Computed values

* gaseous Ag(PMe3), name: (trimethylphosphine)silver: ωB97M-V//ωB97X-D3(BJ) (remark: not checked against measurements) ionisation energy (vertical) 5.04 eV, adiabatic ionisation energy 4.99 eV, vertical electron affinity EA_v 0.01 eV, AEA (anion consists of loosely bound fragments) 0.88 eV, vertical detachment energy of the anion (weakly bound fragments) 1.28 eV
* a-HfO2 with a surface OH coverage of 6.7 per nm², reaction Hf(NMe2)4 → HfC8H24N4(H)* (in which the surface's O-H bond parts, with what it took from the surface in brackets; Hf(NMe2)4 = tetrakis(dimethylamido)hafnium) at a full inhibitor layer of aniline (bound by aniline + OH* → C6H6N* + H2O; 4.2 per nm²), supercell area of 1.19 nm²: optB88-vdW//r2SCAN+rVV10 (remark: not checked against measurements; a product has no bond to the surface, and might desorb; one patch of a glass that a learned potential made) energy change of reaction from isolated reactants to adsorbed products -0.79 eV
* isolated boron adatom on an unsupported 2H-WSe2 monolayer: dielectric-dependent range-separated hybrid r2SCAN (remark: the same atoms are lower as another defect; such values missed their lab check) (1+/0) level relative to the valence band maximum 1.29 eV, (1+/0) level's depth below the conduction band minimum 1.29 eV, (+1/0) charge transition level relative to the vacuum level -4.48 eV, (0/1-) level relative to the valence band maximum 2.22 eV, (0/1-) level's depth below the conduction band minimum 0.36 eV, (0/-1) charge transition level relative to the vacuum level -3.55 eV
* gas-phase dissociative ionization e⁻ + ZnMe(OtBu) → ZnMe + OtBu⁺ (rearranged) + 2 e⁻: ωB97M-V//ωB97X-D3(BJ) (remark: not checked against measurements) minimum energy thermochemically required for the reaction at 0 K 9.66 eV
* gas-phase dissociative electron attachment e⁻ + PH2(tBu) → PH2 + tBu⁻: B2GP-PLYP-D3(BJ)//ωB97X-D3(BJ) (remark: not checked against measurements) minimum energy thermochemically required for the reaction at 0 K 2.85 eV
* bare Pt(111), HfCl4 adsorbed on a full inhibitor layer of butanethiol (bound by BuSH → C4H9S* + ½ H2; 5.4 per nm²), 1.67 nm² cell, gas at 10 Pa: transition-state theory on rev-vdW-DF2//r2SCAN+rVV10 (remark: not checked against measurements; with estimated vibrations) log10(equilibrium coverage) of the molecularly adsorbed species at 250 °C, as a fraction of sites and with reactions neglected -10.4
* an adlayer of CH3O on Si-terminated C54-TiSi2(111), 1.36 nm² cell: rev-vdW-DF2 (remark: not checked against measurements; the surface itself rearranges; lies above a mixture of thinner and denser layers in rev-vdW-DF2) average formation energy ΔE_form per adsorbed species at 4.4 adsorbates/nm², with gaseous CH4, H2O and H2 as references 0.03 eV
* Al (space group Fm-3m), free-standing 5.07 nm thick (111) film, 22 atomic layers: RPBE on rescaled r2SCAN geometries (remark: this method missed its lab check on elements' work functions) work function 3.99 eV
* gaseous RuClBr3, name: tribromochlororuthenium: B2GP-PLYP-D3(BJ)//ωB97X-D3(BJ) (remark: not checked against measurements; spin-contaminated) vertical electron affinity EA_v 2.68 eV
* Ta (space group Im-3m), under (110)[001] shear, all other stress components relaxed: r2SCAN elastic strain energy per atom at a shear strain of 1.4% 0.8 meV per atom, elastic strain energy per atom at a shear strain of 3.5% 5.0 meV per atom, elastic strain energy per atom at a shear strain of 7% 19.8 meV per atom, elastic strain energy per atom at a shear strain of 10.5% 40.9 meV per atom, elastic strain energy per atom at a shear strain of 14% 69.5 meV per atom
* the reaction Co(PF3)4* → Co(PF3)3* + PF3* on Co/Si-terminated CoSi(100): r2SCAN+rVV10//rev-vdW-DF2 (remark: the same calculation in rev-vdW-DF2 missed its lab check; the path may rise further; only an estimate, as no saddle converged; the slab's lower magnetic state isn't used) forward activation barrier from the adsorbed reactant 0.10 eV
* the Al adatom on Al-terminated P6/mmm Zr4Al3(0001), ideal cut, lowest-energy termination: RPBE (remark: the same calculation in r2SCAN missed its lab check on pure metals' adatoms; may include the magnetism of the slab's underside; uses lower magnetic states in which it wasn't relaxed) migration energy 0.54 eV, diffusion activation energy Q = E_f + Em, stoichiometric crystal at 300 °C 1.91 eV
* adsorbed Br atom on the Si-terminated HfSi(210) surface (b < c < a): rev-vdW-DF2 (remark: this method missed its lab check) adsorption energy E_ads (negative = bound) -3.51 eV, formation energy ΔEf with respect to gaseous HBr and H2 -1.83 eV
* Pt3Al (space group Pm-3m), r²SCAN geometry: r2SCAN+SOC (remark: the lattice has imaginary phonons at 295 K in one or more functionals) Fermi velocity averaged over the Fermi surface 3.92 ×10⁵ m/s
* amorphous SiO2 with 4.1 OH per nm², band of the O-H stretch of weakly hydrogen-bonded OH bonded to Si (one mode per cell) at the reacting site before the step O-H* + O-Hf(NEtMe)3* → (O)2Hf(NEtMe)2* + HNEtMe (earlier: Hf(NEtMe)4 binds at O-H and loses NEtMe as HNEtMe), 1.5 nm² cell: r2SCAN+rVV10 (remark: such values missed their lab check in r2SCAN+rVV10; one small patch, and a learned potential made the glass; rough for a hydrogen-bonded group) anharmonic vibrational frequency in the Morse approximation 3541 1/cm
* Al(Me-amd)Cl2 adsorbed on Al/Sc-terminated Al3Sc(111), Me-amd: N,N'-dimethylacetamidinate: detailed balance with unit sticking on rev-vdW-DF2 (remark: this method missed its lab check on binding energies; a pose with a barely broken bond is lower; some starts fell apart, so it may be short-lived) log10 of the desorption rate constant in s⁻¹ at 200 °C 4.2, log10 of the desorption rate constant in s⁻¹ at 300 °C 6.8, log10 of the desorption rate constant in s⁻¹ at 400 °C 8.6
* As2Se3 (space group C2/m), S_Se, 4i Wyckoff site, 3 As neighbours, mean distance 2.64 Å, chemical potentials set to the elemental phases: r2SCAN+rVV10 with HSE06 band edges (remark: not checked against measurements) formation energy (EF = Eg/2) -0.02 eV, energetically most favorable charge state, Fermi level halfway between VBM and CBM 0.00 e
* Si DB with three O nearest neighbours near the Si(001)/SiO2 interface (model #4), 3.8 Å into the amorphous SiO2 from interface 1, total charge 0, reaction: Si• + H2 → Si-H + H: HSE06 + transition-state theory with a kT/h prefactor (remark: one path at one site in one model; this method missed its lab check) log10(kf/s⁻¹) with zero-point energy correction at 125 °C 9.3, log10(kf/s⁻¹) with zero-point energy correction at 400 °C 11.0
* reaction Ni(Me-amd)2* → Ni(CH3NC(CH3)NCH2)(Me-amd)* + H* on Al/Ni-terminated NiAl(110), Me-amd: N,N'-dimethylacetamidinate: rev-vdW-DF2 (remark: this method puts whole depositions too far uphill) reaction energy E_rxn, non-interacting separate adsorbates 0.32 eV
* F on O's site in amorphous InGaZnO4 of low density (5.53 g/cm³), at an O site originally bonded to Ga at 1.90 Å, Zn at 2.02 Å, In at 2.11 Å, Zn at 2.12 Å, Fermi level at the conduction band minimum, against ½F2 and ½O2: DD-PBE0 (remark: a learned potential made the glass; not checked against measurements; one site in one model; the ion has left its site, so it's more like an interstitial near a neutral vacancy; includes a lasting rearrangement of the glass) ΔEf (charge -1) -0.47 eV
* Ir (space group Fm-3m), suspended 0.65 nm diameter [100]-oriented nanowire, 9 atoms per unit cell, T = 300 K, transport along the wire axis, projected onto atomic spheres: r2SCAN (remark: magnetic here, unlike the bulk, perhaps spuriously; functionals differ widely on its moments; its moments gain little, and may vanish with more k-points; a lower magnetic state may have been missed) G_undercoordinated/G_total (ballistic) 93.0 %
* β-ZrF4(100) carrying one extra ZrF4 formula unit, ligand transfer F* + HCl → Cl* + HF, which hands Cl to the added Zr atom (originally bonded to 6 F), cell area 1.54 nm²: RPBE//r2SCAN+rVV10 (remark: r2SCAN+rVV10 missed its lab check on barriers; the saddle may be that of another motion) barrier height measured from the adsorbed state -0.04 eV, ΔETS (relative to the separated reactants) -0.11 eV, barrier for the reverse step, starting from the adsorbed products -0.22 eV, effective activation energy Ea,eff (largest uphill climb from any state to a later one, desorption included) 0.56 eV
* sublimation 1/2 Al2(NEt2)2(tBu)2H2(s) → AlC8H20N(g), hypothetical molecular crystal built by substitution into the Ga analogue's structure, P21/c, 2 f.u. per primitive cell: PBE0-D4//rev-vdW-DF2 (remark: the same calculation in rev-vdW-DF2 missed its lab check on differences between like compounds) ΔE_sub (static, no vibrations) 172.7 kJ mol⁻¹, ΔH_subl at 298 K (est., static energy less 2RT) 167.8 kJ mol⁻¹
* Si4O5N2/Si(001), N atom (bonded to 2 Si at 1.63 Å with an angle of 116°; 0.0 Å from the defect's centre; 3.8 Å into the amorphous Si4O5N2 from the interface) at an N dangling bond (backed by two Si) (charge -1; 3.8 Å into the amorphous Si4O5N2 from the interface) in a stack: HSE06 ΔSCF (remark: atoms' shifts narrowly missed their lab check; one small model of the interface) N 1s core-level shift with respect to the mean binding energy in the interior of a-Si4O5N2 without the defect -3.45 eV